compound, symmetry, case, method, remark, result
O interstitial near the amorphous HfO₂/monolayer MoS₂ interface, -, "0.2 Å into the monolayer MoS2 from interface 2, bonded to 1 Hf + 1 S at charge 0, bonded to 1 H + 2 Hf at charge -2", HSE06+D3(BJ), one site in one model; shallow levels aren't counted; the defect moves or rebonds away from this site; its depth differs with its charge, stable charge with the Fermi level at the VBM of monolayer MoS2 0.00 e; stable charge with the Fermi level at the CBM of monolayer MoS2 -2 e
Ti2AlN, P63/mmc, "Zn migration by the vacancy mechanism, on Al's site, paired with a vacancy of Al", r2SCAN meta-GGA, this method missed its lab check; diffusion in real samples may be far faster, activation energy of diffusion with equilibrium vacancies (against bulk Al) 4.05 eV
(001) face of bare monoclinic ZrO₂, -, "ordered monolayer of the thiol C4H10S (R-SH → RS* + H*, R = butyl, H* on a surface anion), packing density 2.48 molecules/nm², 2 per supercell", optB88-vdW on rev-vdW-DF2 geometries, not checked against measurements; the surface may rebuild to a lower form, "reaction energy per molecule (from the uncoated surface and the gas, negative if favourable) -1.92 eV"
zircon-type ZrSiO₄, -, "Y(Zr) center, charge +1, spin 1, about C1 symmetry, nucleus: Zr with 8 O at 2.06 to 2.31 Å, 7.08 Å from the atom with the most spin", HSE06 hybrid DFT, -, quadrupole coupling eQVzz/h of ⁹¹Zr -22.3 MHz; field-gradient asymmetry η 0.55; net spin on the atom (in its Voronoi cell) -0.014 electrons; net s spin on the atom (in its PAW sphere) -0.002 electrons; net p spin on the atom (in its PAW sphere) -0.001 electrons; net d spin on the atom (in its PAW sphere) -0.010 electrons
polar o-Hf₀.₅Zr₀.₅O₂ with 3.12% of the cations replaced by Sr and 1.56% of the O sites left vacant as compensation, -, "(111) thin film, +1% epitaxial strain, one Zr₁₆Hf₁₅SrO₆₃ SQS supercell, lowest unconstrained path found for ferroelectric switching of 32 f.u.", r2SCAN+rVV10, -, volume per cation site (at the transition state) 33.81 Å³; theoretical band gap (at the transition state) 4.45 eV
isolated Al adatom on Zr(0001) at an A step (square microfacet), -, -, transition-state theory on RPBE with PBEsol's prefactor, "the same calculation in r2SCAN+rVV10 missed its lab check on barriers; the program warned about an electronic state; the slab's magnetism may be an artefact; the prefactor is assumed, and may be tenfold off; only a scale, as the barrier is under 3 kT", rate per path of descending the step by exchange (400 °C) 2.1e+11 s⁻¹
elementary step HCOOH* → CHOH* + O* on CH₂CHCHCH₂-covered Mo(110) with 1.8 preadsorbed CH₂CHCHCH₂ per nm², -, lateral cell area: 1.12 nm², harmonic transition-state theory on optB88-vdW//rev-vdW-DF2, "the same calculation in rev-vdW-DF2 missed its lab check on clean surfaces' barriers; the layer has a lower arrangement that the search missed; the barrier may be too high, as the path starts above the reactants' lowest state; any barrier to entering the layer is left out", "log10 of the reaction probability per collision from the gas (300 °C, if the layer doesn't block it) 0.0"
palladium, Fm3̄m, "Fᵢ center, ground-state configuration, F adjacent to 4 Pd", r2SCAN meta-GGA, "run without spin, though r2SCAN would give the crystal moments; rough, from a coarse k-mesh", relaxation volume 16.8 Å³
Cr on free-standing pristine 1L 1H-WSe₂ under +2% biaxial strain (tensile), -, -, r2SCAN+rVV10, this method missed its lab check, "binding energy (at its deepest site, against the free atom, positive if bound) 0.93 eV; energy relative to the free atom (at the transition state for passing through) 0.53 eV; energy relative to bulk Cr (at its deepest site) 2.81 eV; energy relative to bulk Cr (at the transition state for passing through) 4.28 eV"
"thermal ALD of Pt on Pt(111) from Pt(CH3)2(CO)2, then O2, then NH3", -, "doses: 10 Pa for 2 s then 100 Pa for 10 s then 100 Pa for 10 s, with 5 s purges", a mean-field microkinetic model on optB88-vdW//rev-vdW-DF2 (worse than guessing on published processes), "this model missed its lab check; the model has no sink for the precursor's carbon, so any that stays limits growth; saturation is unsure, as dense layers rebuild the surface; self-limited growth", net Pt growth per cycle (200 °C) 7.2 atoms/nm²; net Pt growth per cycle (300 °C) 7.0 atoms/nm²; net Pt growth per cycle (400 °C) 6.9 atoms/nm²
hafnon (hafnium orthosilicate), -, "P(Si)–P(Si) complex, charge +1, spin 1/2, about C1 symmetry, nucleus: O with 1 P at 1.68 Å and 2 Hf at 2.13 to 2.15 Å, 1.68 Å from the atom with the most spin", HSE06 hybrid DFT, this charge is never the stable one, net p spin on the atom (in its PAW sphere) 0.123 electrons
hydroxyl-covered (0001) face of alpha-Al₂O₃ bearing 15.3 bridged OH groups per square nanometre, -, "C atom (bonded to 2 H, O and C; C-O 1.41 Å, C-C 1.52 Å; one of 3 alike) of intact adsorbed Ti(OEt)4, coverage = 0.73/nm2", r2SCAN+rVV10, -, bond length C-H 1.10 Å; height above the adsorbate-free surface's top heavy atom 3.2 Å
intergranular sulfur diffusion along the Σ3(111)[11̄0] symmetrical tilt boundary in fcc iridium, -, -, r2SCAN meta-GGA, this method missed its lab check; the defect probably lies lower away from the boundary, "activation energy in the easiest direction minus the bulk's -0.12 eV; activation energy in the easiest direction minus the bulk's, plus the segregation energy -0.33 eV"
a shorted capacitor of wurtzite GaN (0001) between LaO-ended LaNiO3(001) electrodes, -, "8 cation planes thick, cubic perovskite LaNiO3 strained to fit the film, single domain, planes counted from the interface that the polarization points away from", r2SCAN+rVV10, not checked against measurements; an electrode reconstructed; an interface reacted, mean cation Bader charge in cation plane 1 1.62 e; mean cation Bader charge in cation plane 2 1.62 e; mean cation Bader charge in cation plane 3 1.62 e; mean cation Bader charge in cation plane 4 1.62 e; mean cation Bader charge in cation plane 5 1.62 e; mean cation Bader charge in cation plane 6 1.62 e
α-cristobalite SiO₂(101) surface with 4.9 single silanol groups/nm², -, "reaction Ta-O-H* + AlMe3 → Ta-O-AlMe2* + CH4 (next cycle's ligand exchange; following O-H* + TaCl5 → O-TaCl4* + HCl and then O-TaCl4* + H2O → O-TaCl3(OH)* + HCl and then O-TaCl3(OH)* + H2O → O-TaCl2(OH)2* + HCl and then O-TaCl2(OH)2* + H2O → O-TaCl(OH)3* + HCl and then O-TaCl(OH)3* + H2O → O-Ta(OH)4* + HCl; the grafted Ta is bonded to one O and one OH of the surface), lateral cell size 1.63 nm²", transition-state theory on r2SCAN+rVV10, this method missed its lab check on barriers, "log10 of the rate constant of crossing the barrier in s⁻¹ (from the adsorbed state, 100 °C) 4.2; log10 of the rate constant of crossing the barrier in s⁻¹ (from the adsorbed state, 200 °C) 6.3; log10 of the rate constant of crossing the barrier in s⁻¹ (from the adsorbed state, 300 °C) 7.6; log10 of the rate constant of crossing the barrier in s⁻¹ (from the adsorbed state, 400 °C) 8.5"
bare Ru(0001), -, "band of the C-O stretch of CO bonded to Ni (one mode per cell) at the reacting site after the step Ni(CO)4 → Ni(CO)3* + CO*, 1.0 nm² cell", r2SCAN+rVV10, the product may have lower forms, mean length of the stretching bonds 1.142 Å; Cartesian force constant between the bond's two atoms (along the bond) 106.1 eV/Å²